Relaxed structures from a DFT study of interstitial Li at the perfect screw dislocation in GaAs (F-43m)

They can include metastable forms and reference structures, such as a clean host or a free molecule. Learned potentials proposed many of the starting structures, and made any amorphous part.

The defect in the dipole's cell (As288Ga288Li, charge +3), relaxed in r2SCAN:
577
Lattice="21.2493 -19.6576 2.0034 20.655 19.6576 -2.0062 0 0 16.0337" pbc="T T T"
Ga 30.106 10.235 -0.975
As 27.775 9.468 -0.759
Ga 13.835 6.883 -0.677
As 13.842 9.336 -0.748
As 25.463 6.186 -0.568
Ga 16.153 10.171 -0.6
Ga 23.12 10.259 -0.575
As 16.153 12.628 -0.563
Ga 25.428 13.557 -0.601
As 18.507 6.12 -0.509
Ga 20.815 6.962 -0.493
As 20.808 9.419 -0.536
As 23.113 12.718 -0.513
Ga 18.461 13.47 -0.478
Ga 18.533 3.667 -0.362
As 18.439 15.925 -0.326
Ga 20.738 16.78 -0.3
Ga 40.733 0.399 0.024
As 20.663 19.231 -0.028
Ga 5.789 0.481 0.109
Ga 29.974 0.567 0.183
As 25.698 -3.659 0.391
Ga 14.117 -2.957 0.386
As 5.688 2.922 0.387
Ga 35.986 3.608 0.432
Ga 28.012 -2.824 0.478
As 33.675 2.733 0.601
Ga 8.002 3.694 0.623
As 11.849 -3.883 0.694
As 8.008 6.161 0.737
As 30.404 -6.952 0.841
Ga 11.81 -6.298 0.775
Ga 31.291 6.961 0.902
As 10.335 9.396 0.984
As 31.292 9.416 0.98
As 9.458 -6.968 1.117
Ga 10.328 6.935 1.066
Ga 32.714 -6.161 1.197
As 28.944 6.255 1.215
Ga 12.665 10.166 1.21
As 32.702 -3.674 1.286
As 12.722 2.781 1.33
Ga 28.948 3.836 1.3
Ga 26.612 10.284 1.286
As 15.014 6.086 1.371
Ga 24.296 7.001 1.443
As 17.322 9.374 1.421
As 24.293 9.456 1.414
As 26.614 12.744 1.358
Ga 14.981 13.442 1.427
Ga 7.04 -2.768 1.522
Ga 15.024 3.628 1.52
As 21.987 6.156 1.519
Ga 17.326 6.917 1.472
Ga 19.633 10.213 1.469
As 19.624 12.669 1.522
Ga 21.932 13.511 1.515
As 4.739 -3.639 1.581
Ga 35.035 -2.933 1.583
As 26.66 2.923 1.577
As 10.709 -0.569 1.66
As 19.706 2.849 1.678
Ga 22.005 3.7 1.662
As 21.899 15.966 1.678
As 34.894 -0.486 1.905
Ga 12.941 0.367 1.919
Ga 26.614 0.466 1.895
As 17.499 -0.454 2.025
As 24.356 -0.395 1.989
Ga 2.284 0.436 2.001
Ga 19.789 0.401 1.972
Ga 37.223 0.371 2.006
As 6.957 -0.332 2.093
As 20.01 -16.809 2.297
Ga 22.311 -15.955 2.31
As 22.199 -3.69 2.293
Ga 17.566 -2.908 2.281
Ga 24.5 -2.841 2.333
As 19.924 -6.988 2.45
As 15.267 -3.752 2.407
As 37.173 2.811 2.389
Ga 4.535 3.729 2.408
As 22.286 -13.5 2.452
Ga 17.628 -12.746 2.497
Ga 24.597 -12.665 2.523
Ga 19.934 -9.448 2.501
Ga 15.278 -6.208 2.545
Ga 22.233 -6.148 2.454
As 15.312 -13.586 2.594
As 17.621 -10.286 2.55
As 24.594 -10.205 2.554
As 26.91 -6.908 2.61
As 29.259 -3.635 2.615
Ga 10.609 -2.914 2.613
Ga 26.907 -9.366 2.686
As 9.173 3.012 2.724
Ga 32.483 3.64 2.737
Ga 12.968 -9.476 2.761
As 12.968 -7.027 2.775
Ga 29.24 -6.109 2.789
Ga 30.07 0.584 2.775
As 32.478 6.102 2.831
Ga 30.112 10.252 3.036
Ga 9.074 0.607 3.067
As 11.52 6.105 3.136
As 33.92 -7.039 3.197
Ga 8.288 -6.099 3.184
Ga 11.52 3.637 3.233
Ga 31.56 -2.946 3.346
As 30.13 2.992 3.258
Ga 13.837 6.912 3.335
Ga 27.774 7.021 3.263
As 13.83 9.373 3.264
As 27.781 9.473 3.264
As 8.311 -3.628 3.36
As 25.463 6.195 3.443
Ga 16.149 10.183 3.408
Ga 23.116 10.252 3.434
As 16.144 12.641 3.445
Ga 25.424 13.548 3.402
As 18.499 6.109 3.499
Ga 20.808 6.955 3.514
As 20.804 9.411 3.472
As 23.111 12.709 3.494
Ga 18.454 13.478 3.532
As 36.221 -3.759 3.569
Ga 3.543 -2.836 3.642
As 16.213 2.807 3.583
Ga 18.52 3.653 3.648
Ga 25.476 3.743 3.563
Ga 38.522 -2.91 3.694
As 23.179 2.891 3.686
As 18.426 15.935 3.685
Ga 20.726 16.787 3.713
As 38.456 -0.458 3.95
As 27.926 -0.339 3.89
As 3.387 -0.395 3.991
As 20.957 -0.425 3.997
Ga 16.257 0.368 3.97
Ga 23.228 0.442 3.962
Ga 40.748 0.399 4.001
As 20.637 19.237 3.996
As 13.932 -0.483 4.069
Ga 5.653 0.439 4.072
Ga 33.92 0.379 4.055
As 23.482 -16.772 4.292
Ga 18.829 -16.001 4.33
As 18.737 -3.727 4.298
Ga 21.035 -2.877 4.269
As 31.687 -0.585 4.272
Ga 18.76 -6.184 4.449
As 25.694 -3.642 4.397
Ga 14.074 -2.929 4.393
As 5.709 2.907 4.397
As 18.804 -13.544 4.481
As 25.763 -13.474 4.534
Ga 21.115 -12.701 4.464
As 21.107 -10.241 4.507
Ga 23.421 -9.404 4.543
As 16.453 -7.022 4.534
As 23.413 -6.942 4.482
Ga 27.998 -2.788 4.467
Ga 35.997 3.636 4.455
Ga 14.151 -12.763 4.643
Ga 16.458 -9.479 4.571
Ga 25.728 -6.106 4.572
As 33.689 2.788 4.636
Ga 28.076 -12.656 4.704
As 14.146 -10.312 4.715
As 28.077 -10.203 4.71
As 11.741 -3.663 4.68
Ga 7.996 3.832 4.683
Ga 11.758 -6.147 4.775
As 7.987 6.254 4.76
Ga 30.403 -9.43 4.939
As 30.412 -6.973 4.853
Ga 31.297 6.948 4.901
As 10.338 9.409 4.994
As 31.289 9.405 4.982
As 9.449 -6.944 5.134
Ga 10.332 6.951 5.073
Ga 32.764 -6.306 5.198
As 28.964 6.197 5.233
As 32.805 -3.887 5.275
Ga 28.938 3.756 5.346
Ga 12.665 10.176 5.251
Ga 26.6 10.29 5.294
As 12.715 2.731 5.369
As 15.008 6.068 5.376
As 17.32 9.37 5.424
As 24.288 9.452 5.424
As 26.598 12.742 5.37
Ga 14.981 13.439 5.449
Ga 7.059 -2.811 5.497
Ga 15.021 3.604 5.537
As 21.981 6.157 5.527
Ga 17.321 6.911 5.48
Ga 24.289 6.997 5.455
Ga 19.633 10.212 5.476
As 19.628 12.671 5.525
Ga 21.939 13.516 5.52
As 4.745 -3.655 5.581
Ga 35.076 -2.961 5.589
Li 29.685 0.809 5.609
As 26.634 2.929 5.586
Ga 9.038 0.555 5.673
As 19.704 2.849 5.683
Ga 22.002 3.703 5.667
As 21.911 15.973 5.678
As 35.14 -0.508 5.938
Ga 19.774 0.399 5.949
Ga 26.679 0.481 5.866
As 17.495 -0.463 5.972
As 6.83 -0.39 6.023
As 24.407 -0.394 5.989
Ga 2.276 0.436 6.047
Ga 37.385 0.374 6.019
Ga 12.844 0.326 6.135
As 20.009 -16.811 6.3
Ga 22.31 -15.963 6.312
As 22.207 -3.685 6.309
Ga 17.556 -2.912 6.275
As 15.259 -3.761 6.387
Ga 24.511 -2.841 6.351
As 37.199 2.809 6.392
Ga 4.531 3.728 6.391
As 22.289 -13.506 6.458
Ga 17.634 -12.734 6.508
Ga 24.599 -12.667 6.532
Ga 19.938 -9.441 6.513
As 19.928 -6.982 6.463
Ga 15.276 -6.216 6.54
Ga 22.239 -6.144 6.467
As 15.321 -13.567 6.615
As 17.626 -10.277 6.564
As 24.591 -10.21 6.562
As 26.901 -6.932 6.613
As 29.223 -3.663 6.597
Ga 12.964 -9.481 6.735
Ga 26.908 -9.392 6.688
As 12.958 -7.027 6.722
As 9.168 2.868 6.656
Ga 29.221 -6.126 6.787
Ga 10.607 -3.016 6.826
Ga 32.454 3.647 6.768
As 32.464 6.107 6.847
As 31.671 -0.606 6.945
Ga 30.107 10.234 7.043
As 10.691 -0.591 7.085
As 11.505 6.097 7.139
Ga 8.266 -6.107 7.206
Ga 31.561 -3.041 7.164
Ga 11.475 3.636 7.208
As 33.914 -7.028 7.266
As 30.135 2.861 7.324
Ga 13.835 6.883 7.34
Ga 27.765 7.026 7.256
As 13.842 9.337 7.268
As 27.774 9.469 7.258
As 8.268 -3.65 7.4
As 25.46 6.185 7.449
Ga 16.153 10.172 7.417
Ga 23.119 10.26 7.443
Ga 25.428 13.558 7.418
As 18.506 6.12 7.508
Ga 20.814 6.962 7.525
As 20.807 9.419 7.482
As 16.153 12.628 7.453
As 23.112 12.718 7.505
Ga 18.461 13.47 7.539
As 36.216 -3.764 7.604
Ga 3.559 -2.827 7.644
As 16.237 2.812 7.599
Ga 25.468 3.733 7.601
Ga 38.515 -2.913 7.717
As 23.168 2.888 7.691
Ga 18.532 3.668 7.656
As 18.439 15.925 7.69
Ga 20.738 16.78 7.716
Ga 33.83 0.343 7.87
As 38.453 -0.464 8.021
As 3.486 -0.382 8.003
As 20.927 -0.422 7.993
As 27.804 -0.382 7.958
Ga 16.421 0.376 7.973
Ga 23.216 0.438 7.953
Ga 40.733 0.399 8.041
As 20.664 19.231 7.988
As 14.182 -0.507 8.056
Ga 5.789 0.481 8.125
As 23.475 -16.769 8.304
Ga 18.841 -15.991 8.34
As 18.72 -3.721 8.303
Ga 21.02 -2.873 8.274
As 25.702 -3.657 8.412
Ga 14.117 -2.957 8.403
Ga 30.031 0.527 8.444
As 5.688 2.922 8.404
Ga 35.99 3.612 8.449
As 18.812 -13.538 8.488
As 25.765 -13.473 8.545
Ga 21.121 -12.699 8.47
As 21.111 -10.242 8.515
As 16.439 -7.015 8.544
As 23.414 -6.947 8.492
Ga 18.75 -6.18 8.457
Ga 28.014 -2.815 8.496
Ga 16.448 -9.474 8.581
Ga 23.423 -9.406 8.552
Ga 25.728 -6.116 8.581
As 33.677 2.742 8.617
Ga 8.002 3.694 8.639
Ga 14.138 -12.746 8.656
Ga 28.072 -12.634 8.748
As 14.126 -10.285 8.724
As 28.077 -10.184 8.736
As 11.849 -3.883 8.711
Ga 11.81 -6.299 8.791
As 8.008 6.161 8.754
As 30.406 -6.951 8.858
Ga 31.291 6.955 8.918
Ga 30.41 -9.418 8.952
As 10.335 9.396 9.001
As 31.29 9.411 8.997
As 9.458 -6.969 9.134
Ga 10.328 6.935 9.083
Ga 32.715 -6.157 9.216
As 28.945 6.241 9.225
Ga 12.666 10.166 9.226
As 32.702 -3.67 9.31
As 12.722 2.781 9.347
Ga 28.928 3.818 9.314
Ga 26.612 10.282 9.305
As 15.014 6.086 9.388
As 17.322 9.374 9.438
As 24.293 9.455 9.432
As 26.614 12.743 9.376
Ga 14.982 13.442 9.444
Ga 7.04 -2.768 9.539
Ga 15.024 3.628 9.538
As 21.986 6.155 9.537
Ga 17.326 6.917 9.49
Ga 24.295 7 9.463
Ga 19.633 10.213 9.487
As 19.624 12.669 9.539
Ga 21.932 13.512 9.533
As 4.739 -3.639 9.598
Ga 35.036 -2.932 9.599
As 26.647 2.905 9.593
As 10.709 -0.569 9.678
As 19.706 2.848 9.695
Ga 22.004 3.7 9.682
As 21.899 15.966 9.695
As 34.898 -0.486 9.928
Ga 12.941 0.366 9.937
Ga 26.604 0.441 9.909
As 17.498 -0.455 10.042
As 24.342 -0.4 9.999
Ga 2.284 0.436 10.018
Ga 19.787 0.4 9.991
Ga 37.225 0.373 10.024
As 6.957 -0.332 10.11
As 20.01 -16.808 10.314
Ga 22.312 -15.955 10.327
As 22.195 -3.693 10.31
Ga 17.565 -2.908 10.298
Ga 24.494 -2.843 10.35
As 15.266 -3.753 10.424
As 37.172 2.813 10.406
Ga 4.535 3.729 10.425
As 22.287 -13.5 10.469
Ga 17.629 -12.745 10.514
Ga 24.597 -12.664 10.54
Ga 19.934 -9.448 10.518
As 19.923 -6.989 10.467
Ga 22.232 -6.15 10.471
As 15.313 -13.583 10.612
As 17.621 -10.285 10.567
As 24.595 -10.204 10.571
As 26.913 -6.906 10.628
Ga 15.277 -6.209 10.562
As 29.267 -3.629 10.632
Ga 10.609 -2.915 10.631
Ga 26.908 -9.365 10.703
As 9.173 3.012 10.741
Ga 12.967 -9.478 10.778
As 12.967 -7.029 10.792
Ga 29.243 -6.104 10.806
Ga 32.489 3.646 10.756
As 32.479 6.106 10.851
Ga 30.013 0.623 11.036
Ga 9.074 0.607 11.084
Ga 30.112 10.249 11.053
As 33.921 -7.04 11.214
Ga 8.287 -6.1 11.202
Ga 11.52 3.637 11.25
As 11.52 6.104 11.153
As 30.133 3.027 11.271
Ga 27.78 7.008 11.284
As 13.831 9.372 11.281
As 27.783 9.463 11.278
As 8.311 -3.629 11.377
Ga 31.567 -2.931 11.376
Ga 13.837 6.911 11.352
Ga 16.149 10.183 11.425
Ga 25.424 13.548 11.419
As 18.5 6.109 11.516
As 25.465 6.19 11.459
Ga 20.809 6.954 11.532
As 20.804 9.411 11.489
Ga 23.117 10.252 11.451
As 16.143 12.641 11.462
As 23.111 12.708 11.511
Ga 18.454 13.478 11.549
As 36.222 -3.759 11.585
As 16.213 2.807 11.6
Ga 25.478 3.738 11.585
Ga 38.523 -2.91 11.711
Ga 3.543 -2.835 11.659
As 23.18 2.888 11.702
Ga 18.521 3.653 11.666
As 18.426 15.935 11.702
Ga 20.726 16.787 11.73
As 27.891 -0.345 11.899
As 38.46 -0.457 11.967
As 3.387 -0.395 12.008
As 20.959 -0.425 12.015
Ga 16.258 0.368 11.988
Ga 23.233 0.439 11.985
Ga 40.751 0.399 12.017
As 20.638 19.237 12.013
As 13.932 -0.484 12.087
Ga 5.653 0.438 12.088
Ga 33.917 0.377 12.075
As 23.482 -16.772 12.309
Ga 18.829 -16 12.347
As 18.736 -3.727 12.315
Ga 21.034 -2.877 12.287
As 31.691 -0.583 12.342
As 25.691 -3.641 12.413
Ga 14.074 -2.929 12.41
As 5.709 2.907 12.414
As 18.804 -13.543 12.498
Ga 21.116 -12.701 12.481
As 21.107 -10.241 12.524
As 23.412 -6.942 12.499
Ga 18.76 -6.184 12.466
Ga 27.995 -2.786 12.475
Ga 35.993 3.636 12.473
As 25.763 -13.474 12.551
Ga 16.458 -9.478 12.588
Ga 23.421 -9.404 12.56
As 16.453 -7.022 12.551
Ga 25.726 -6.105 12.589
Ga 14.151 -12.76 12.661
Ga 28.075 -12.656 12.721
As 14.147 -10.31 12.733
As 28.077 -10.203 12.727
As 11.741 -3.664 12.697
As 33.687 2.787 12.657
Ga 7.996 3.832 12.7
Ga 11.758 -6.148 12.792
As 7.987 6.254 12.777
As 30.412 -6.972 12.87
Ga 31.286 6.944 12.921
Ga 30.402 -9.429 12.956
As 10.338 9.409 13.011
As 31.288 9.403 13
Ga 10.332 6.951 13.089
As 9.449 -6.946 13.15
Ga 32.765 -6.31 13.214
As 32.809 -3.893 13.294
As 28.962 6.173 13.251
Ga 12.665 10.174 13.268
Ga 26.603 10.286 13.308
As 12.715 2.731 13.385
Ga 28.946 3.716 13.368
As 15.008 6.068 13.392
As 17.32 9.37 13.441
As 24.289 9.45 13.44
As 26.599 12.739 13.386
Ga 7.059 -2.811 13.513
As 21.983 6.155 13.544
Ga 17.321 6.911 13.497
Ga 24.292 6.994 13.471
Ga 19.633 10.212 13.493
As 19.628 12.671 13.542
Ga 14.981 13.439 13.466
Ga 21.938 13.516 13.537
As 4.745 -3.656 13.598
Ga 35.078 -2.962 13.606
As 26.638 2.925 13.603
Ga 15.021 3.604 13.554
Ga 9.037 0.555 13.69
As 19.706 2.848 13.7
Ga 22.006 3.701 13.685
As 21.911 15.973 13.695
Ga 26.722 0.487 13.879
As 17.498 -0.462 13.99
As 35.148 -0.51 13.952
As 6.83 -0.39 14.04
As 24.429 -0.383 14.004
Ga 19.779 0.398 13.968
Ga 37.389 0.375 14.036
Ga 2.276 0.436 14.064
Ga 12.844 0.326 14.152
As 20.009 -16.81 14.317
Ga 22.31 -15.962 14.329
As 22.209 -3.683 14.325
Ga 17.557 -2.912 14.292
As 15.259 -3.761 14.405
Ga 24.51 -2.829 14.365
As 37.199 2.809 14.408
Ga 4.531 3.727 14.408
As 22.289 -13.506 14.475
Ga 17.634 -12.734 14.525
Ga 24.599 -12.667 14.549
Ga 19.938 -9.441 14.529
As 19.929 -6.982 14.48
Ga 22.239 -6.143 14.483
As 15.32 -13.567 14.632
As 17.626 -10.277 14.581
As 24.59 -10.21 14.579
As 26.9 -6.931 14.63
Ga 15.275 -6.216 14.557
As 29.222 -3.661 14.61
Ga 26.908 -9.391 14.705
As 12.958 -7.027 14.739
As 9.167 2.868 14.673
Ga 12.962 -9.481 14.752
Ga 29.22 -6.123 14.803
Ga 10.607 -3.016 14.843
Ga 32.45 3.649 14.793
As 31.669 -0.611 14.909
As 32.463 6.11 14.866
As 10.691 -0.591 15.101
Ga 8.266 -6.108 15.222
Ga 31.561 -3.038 15.178
Ga 11.475 3.636 15.225
As 11.505 6.097 15.156
As 33.915 -7.031 15.283
As 30.129 2.895 15.348
Ga 27.77 7.023 15.266
As 8.268 -3.651 15.417
As 36.216 -3.764 15.622
As 16.237 2.813 15.615
Ga 25.474 3.733 15.613
Ga 38.515 -2.913 15.734
Ga 3.559 -2.827 15.66
As 23.174 2.888 15.709
Ga 33.819 0.331 15.873
As 38.454 -0.465 16.039
As 3.486 -0.382 16.02
As 20.937 -0.42 16.012
As 27.772 -0.399 15.979
Ga 16.422 0.377 15.99
Ga 23.23 0.437 15.966
As 14.182 -0.506 16.073
As 23.475 -16.769 16.321
As 18.722 -3.72 16.32
Ga 21.023 -2.872 16.291
Ga 18.841 -15.991 16.356
As 18.812 -13.538 16.505
Ga 21.121 -12.699 16.487
As 21.11 -10.242 16.532
As 23.412 -6.948 16.509
Ga 18.751 -6.179 16.474
As 25.765 -13.473 16.562
Ga 16.448 -9.473 16.598
Ga 23.422 -9.407 16.569
As 16.44 -7.014 16.561
Ga 25.725 -6.117 16.596
Ga 14.136 -12.745 16.673
As 14.127 -10.284 16.741
Ga 28.072 -12.635 16.765
As 28.077 -10.184 16.752
Ga 30.41 -9.418 16.968
